Computed values

LiGa₃ (Pm3̄m, no. 221) was studied in DFT-HSE06, where its average DOS within approximately ±0.4 eV of the Fermi level equals 0.244 states/eV per atom. Cu4In3Sn3Sb2 (R3m) was studied in DFT-r2SCAN, where its average DOS within approximately ±0.4 eV of the Fermi level equals 0.363 states/eV per atom. Ca₃Hf₂Te₇ (I4/mmm, no. 139) was studied in MVS, where its average DOS within approximately ±0.4 eV of the Fermi level equals 0.148 states/eV per atom. OsGaO₄ (P2₁/c, no. 14) (+0.5% biaxial strain parallel to (100)) was studied in v2-sregTM, where its average DOS within approximately ±0.4 eV of the Fermi level equals 0.548 states/eV per atom. Within DFT-r2SCAN, Rh₃Co₁₃ (Cmm2, no. 35) (+2% biaxial strain parallel to (010)) is found to have an average DOS within approximately ±0.4 eV of the Fermi level of 0.883 states/eV per atom, a spin polarization near the Fermi level of -58.02 % and a highest spin magnetic moment among all atomic sites of 1.966 Bohr magnetons. Within DFT-HSE06, Hf₂Nb₃MoN₆ (Amm2, no. 38) (-3% biaxial (001) strain at constant perpendicular cell length) is found to have an average DOS within approximately ±0.4 eV of the Fermi level of 0.249 states/eV per atom, a strain energy of 51.33 meV/atom and a half-trace of the in-plane stress tensor (compression negative) of -27.45 GPa. Within DFT (LDA), HfSe (Cmcm, no. 63) is found to have an average DOS within approximately ±0.4 eV of the Fermi level of 0.321 states/eV per atom. Within vdW-DF2, Ag₂TiGaO₄ (C2/m, no. 12) is found to have an average DOS within approximately ±0.4 eV of the Fermi level of 0.345 states/eV per atom. Within DFT-r2SCAN, C14 TaCo₂ (P6₃/mmc, no. 194) is found to have an average DOS within approximately ±0.4 eV of the Fermi level of 1.336 states/eV per atom. CrIr (P4/mmm) was studied in SCAN, where its average DOS within approximately ±0.4 eV of the Fermi level equals 0.732 states/eV per atom and its highest spin magnetic moment among all atomic sites equals 1.896 Bohr magnetons. Within mTASK, Cr₄SbP₇ (P1, no. 1) is found to have an average DOS within approximately ±0.4 eV of the Fermi level of 0.345 states/eV per atom. Within rev-vdW-DF2, ZnS₂C₂Se₆F₆ (R3̄, no. 148) (at p = 8 GPa) is found to have an average DOS within approximately ±0.4 eV of the Fermi level of 0.197 states/eV per atom. ScCoSiC (Pmc2₁, no. 26) was studied in DFT-r2SCAN, where its average DOS within approximately ±0.4 eV of the Fermi level equals 0.533 states/eV per atom. Within DFT-PBEsol, VWMn4 (P-3m1) (on the lattice of NbWMn4) is found to have an average DOS within approximately ±0.4 eV of the Fermi level of 1.465 states/eV per atom, a polycrystalline shear modulus in the Voigt-Reuss-Hill approximation of 91.12 GPa, a Young's modulus (Voigt–Reuss–Hill average) of 242.1 GPa, a C11 of 367.9 GPa, a C12 of 184.7 GPa and a C13 of 158.8 GPa. TaMnNiRh (I-4m2) was studied in TM, where its average DOS within approximately ±0.4 eV of the Fermi level equals 0.784 states/eV per atom and its highest spin magnetic moment among all atomic sites equals 2.583 Bohr magnetons. Within DFT-PBEsol, La₄GeAsSe₂ (Imma, no. 74) (ordered, space group Imma, 46% unlike pairs) is found to have an average DOS within approximately ±0.4 eV of the Fermi level of 0.330 states/eV per atom and a ΔE vs. P2/m order of 0.009 meV/atom. Within DFT-HSE06, CaMnRuSi₂ (I4̄m2, no. 119) (FM configuration) is found to have an average DOS within approximately ±0.4 eV of the Fermi level of 0.340 states/eV per atom, a spin polarization near the Fermi level of -16.19 % and a highest spin magnetic moment among all atomic sites of 3.423 Bohr magnetons. CsTlTcFCl₅ (P4mm, no. 99) was studied in DFT (LDA), where its average DOS within approximately ±0.4 eV of the Fermi level equals 0.862 states/eV per atom. Within r2SCAN+rVV10, ZrNb₃Se₈ (R3̄m, no. 166) (-2.4% biaxial strain parallel to (0001)) is found to have an average DOS within approximately ±0.4 eV of the Fermi level of 0.479 states/eV per atom, a strain energy of 13.93 meV/atom and a half-trace of the in-plane stress tensor (compression negative) of -3.820 GPa. Within MS-B86bl, Cr3NiP4 (P-1) (remark: not the ground state) is found to have an average DOS within approximately ±0.4 eV of the Fermi level of 0.493 states/eV per atom, a spin polarization near the Fermi level of -6.47 % and a highest spin magnetic moment among all atomic sites of 1.931 Bohr magnetons. Within HISS, Ti₄CdAg (Pmmn, no. 59) is found to have an average DOS within approximately ±0.4 eV of the Fermi level of 0.431 states/eV per atom. Within DFT-PBEsol, Ca₂LaAg₂Al₇ (R3̄m, no. 166) is found to have an average DOS within approximately ±0.4 eV of the Fermi level of 0.411 states/eV per atom. Mn4As3 (C2/m) was studied in DFT-PBEsol (remark: not the ground state), where its average DOS within approximately ±0.4 eV of the Fermi level equals 0.944 states/eV per atom, its spin polarization near the Fermi level equals -14.84 % and its highest spin magnetic moment among all atomic sites equals 2.603 Bohr magnetons. RuGe2 (I4/mcm) was studied in DFT (LDA), where its average DOS within approximately ±0.4 eV of the Fermi level equals 0.541 states/eV per atom. Within DFT-r2SCAN, Mg₄La₄BiAs₃O₂ (Amm2, no. 38) (lattice parameters set to Mg₄La₄BiSb₃O₂ values) is found to have an average DOS within approximately ±0.4 eV of the Fermi level of 0.464 states/eV per atom, a polycrystalline shear modulus in the Voigt-Reuss-Hill approximation of 37.27 GPa, a Young's modulus (Voigt–Reuss–Hill average) of 89.32 GPa, a νH of 0.198, a longitudinal sound speed in the polycrystalline material of 4.208 km s⁻¹ and a polycrystalline transverse sound velocity of 2.582 km s⁻¹. Within optB88-vdW, Y₄SiGeTe₂ (Imma, no. 74) (ordered, space group Imma, 62% unlike pairs) is found to have an average DOS within approximately ±0.4 eV of the Fermi level of 0.297 states/eV per atom. Ta₈Nb₃ (C2/m, no. 12) (at p = 3 GPa) was studied in DFT-r2SCAN, where its average DOS within approximately ±0.4 eV of the Fermi level equals 1.274 states/eV per atom. Within DFT-r2SCAN, Ti₆CrMn₅ (Cmmm, no. 65) (remark: doubtful) is found to have an average DOS within approximately ±0.4 eV of the Fermi level of 0.924 states/eV per atom, a spin polarization near the Fermi level of -66.87 %, a polycrystalline shear modulus in the Voigt-Reuss-Hill approximation of 57.48 GPa, a Young's modulus (Voigt–Reuss–Hill average) of 139.0 GPa, a highest spin magnetic moment among all atomic sites of 2.712 Bohr magnetons and a νH of 0.209. Within DFT-PBEsol, MnCuSn (Pnma, no. 62) is found to have an average DOS within approximately ±0.4 eV of the Fermi level of 0.624 states/eV per atom, a spin polarization near the Fermi level of -46.48 %, a polycrystalline shear modulus in the Voigt-Reuss-Hill approximation of 36.72 GPa, a Young's modulus (Voigt–Reuss–Hill average) of 98.59 GPa, a maximum zone-centre vibrational frequency of the computational cell of 240.6 cm-1 and a highest spin magnetic moment among all atomic sites of 3.209 Bohr magnetons. Ir₃Fe (Cmcm, no. 63) (+1% biaxial strain parallel to (001)) was studied in DFT-HSE06, where its average DOS within approximately ±0.4 eV of the Fermi level equals 0.504 states/eV per atom and its highest spin magnetic moment among all atomic sites equals 3.583 Bohr magnetons. When Mn3Rh (Pm-3m) is measured, the ordered moment is 3.5 μB (for Mn, triangular structure, neutron diffraction). Within TASK, Mn₃Rh (P4̄m2, no. 115) is found to have an average DOS within approximately ±0.4 eV of the Fermi level of 0.480 states/eV per atom and a highest spin magnetic moment among all atomic sites of 3.759 Bohr magnetons. Within DFT (LDA), ZrNbMo₂Cr₄C₄ (I4mm, no. 107) (at p = 7.5 GPa) is found to have an average DOS within approximately ±0.4 eV of the Fermi level of 0.626 states/eV per atom.